Q: What does HSE06 give for Co3Si (cobalt silicide) in No. 225?
A: The mean density of states in a window of roughly ±0.2 eV centred on E_F is 0.374 states/eV per atom, the spin polarization around the Fermi energy is -34.01 % and the maximum site-projected spin moment is 1.991 μB.

Q: What does HSE06 give for BaMgIn3 in I4mm?
A: The mean density of states in a window of roughly ±0.2 eV centred on E_F is 0.254 states/eV per atom.

Task: estimate the optB88-vdW result for AgLaSn intermetallic in No. 194.
Answer: mean density of states in a window of roughly ±0.2 eV centred on E_F 0.298 states/eV per atom

Task: estimate the optB86b-vdW result for Cs2SnPbSb2 in Pm.
Answer: computed E_gap 0.40 eV

Q: What does PBEsol give for Ba4N2HI in R-3m (+0.75% uniaxial strain along [0001])?
A: The strain energy is 0.245 meV per atom and the uniaxial stress σ (positive in tension) is 0.393 GPa.

Q: What does PET-OMAD-S (machine-learned potential) give for In5AlN5As in P3m1?
A: The Voigt–Reuss–Hill shear modulus is 27.41 GPa, the VRH Young's modulus is 76.09 GPa, the stiffness matrix element C11 is 156.4 GPa, the stiffness matrix element C12 is 89.46 GPa, the stiffness matrix element C13 is 83.97 GPa and the stiffness matrix element C33 is 195.5 GPa.

Task: estimate the HISS result for Ge2Si3Sn in No. 156.
Answer: computed smallest direct gap 0.580 eV

Q: What does r2SCAN give for In5GaN6 (indium gallium nitride) in No. 10?
A: The atomic volume is 12.1 Å³/atom.